Computed values

With r²SCAN, we obtain for Sc12Ni6Sn (No. 204) an elongation of the equilibrium crystal shape of 1, a Wulff shape flatness of 1, an average surface energy γ_avg of the Wulff particle of 1.41 J/m2, a formation energy of a 5-nanometer particle of -0.211 eV per atom, an equilibrium crystal shape (ECS) sphericity Ψ of 0.98 and a proportion of the equilibrium crystal habit covered by {100} faces of 15.8 %.
With r²SCAN, we obtain for a (1 3 0)-oriented CrB-type VB surface an E_surf of 4.06 J/m2.
Calculations on NiAs-type CuSn with r²SCAN yield a magnetic moment per atom of 0.00 μ_B/atom.
Calculations on a (2 0 1)-oriented Nb2VC2 surface (No. 12) with r²SCAN yield an E_surf of 2.36 J/m2.
With r²SCAN, we obtain for a (1 1 2)-oriented CuAu-I ordered InGaAs2 surface (No. 115) (remark: on (112), C next to Ga, H to As) a kinetic barrier to dissociation of surface-bound CH4 with the r2SCAN meta-GGA of 1.83 eV, a r²SCAN barrier height Eb for dissociative chemisorption of gaseous CH4 of 1.731 eV, a CH4 dissociated-state energy with the fragments next to each other (r2SCAN meta-GGA) of 0.34 eV and an energy of the CH4 dissociation transition state with the r2SCAN functional of 1.73 eV.
With r²SCAN, we obtain for FeSb2 (Pnnm) a magnetic moment per atom of 0.14 μ_B/atom.
With r²SCAN, we obtain for Ra2Pb(AsO4)2 (No. 166) a magnetic moment per atom of 0.00 μ_B/atom.
Calculations on Ca7SnTa12O38 (No. 146) with DD-r2SCANH with spin-orbit coupling yield a computed bandgap energy of 4.12 eV.
Calculations on Li4EuIn (No. 216) with r²SCAN yield a volume per atom of 21.6 Å^3/atom.
With HSE, we obtain for Cs24Cr7MoO28 (No. 1) a density of 4.75 g/cm^3 and an E_compound − E_competing phases of 24 meV/atom.
With r²SCAN, we obtain for V2Al (No. 69) a density of 5.14 g/cm^3, an atomisation energy per atom of 4.50 eV per atom and an electronic DOS g(EF) of 0.72 per eV per atom.
With r²SCAN, we obtain for Li3ScO3 (R-3) a density of 2.83 g/cm^3, an E_compound − E_competing phases of 46 meV/atom and an atomisation energy per atom of 5.13 eV per atom.